Computed values

Crystal & Space group & experiment & Theory & Result \\
\hline
NiRh6Al5 & Cmmm & - & DFT-r2SCAN & DOS(EF) 0.23 per eV per atom \\
CaPdAgGe2 & I-4m2 & - & DFT-r2SCAN & unscreened plasma frequency 5.28 eV; root mean square (RMS) electron velocity on the Fermi surface 6.99 ×10⁵ m/s; interconnect figure of merit ρλ 13.3 ×10⁻¹⁶ Ω m²; lowest free-carrier plasma energy 4.79 eV; maximum Drude plasma frequency 6.14 eV; ρλ product along the best axis 10.6 ×10⁻¹⁶ Ω m² \\
ZrTeSe & C2/m & - & r2SCAN+rVV10 & average Zr Bader charge 1.90 e; average Te Bader charge -0.87 e; average Se Bader charge -1.03 e \\
Ti3Co2Ni & P4/mmm & - & DFT-r2SCAN & calculated electronic band gap 0.0 eV \\
BiF3 & Pnma & BiF3 (phase not stated): refractive index 1.74 (at 589 nm) & r2SCAN shifted to the HSE06 gap & long-wavelength limit of the optical refractive index n∞ 1.85; ε∞ 3.43; index of refraction at 589 nm 1.88; double refraction at long wavelengths 0.005; Δn(589 nm) 0.004; Abbe no. 42 \\
Ag2GaSnSe4 & I-4 & - & r2SCAN+rVV10 & ρ_calc 5.54 g/cm^3 \\
NaLiSr2Br6 & R3 & - & r2SCAN+rVV10 & hole effective mass in the ab plane 7.5 m_0; hole eff. mass (c direction) 2.0 m_0 \\
LiC5H3O4N2·H2O & P1 & - & r2SCAN+rVV10 & energy above the hull (EAH) 84 meV per atom; crystal binding energy relative to isolated atoms 5.06 eV/atom; ρ_calc 1.82 g/cm^3 \\
Sr2FeO3I & P4/nmm & - & r2SCAN+U+rVV10 & net magnetic moment μ 0.0 μB/atom \\
Ba2MoO4 & Immm & - & DFT-HSE06 & maximum magnitude of the atomic-sphere moment μ(Mo) 0.98 μ_B \\
SnTe & P63/mmc & - & r2SCAN+rVV10 & C11 54.9 GPa; C12 27.1 GPa; C13 38.1 GPa; C33 87.6 GPa; C44 38.2 GPa \\
TaSeS2 & Pnma & - & DFT-r2SCAN & DOS(EF) 0.17 per eV per atom \\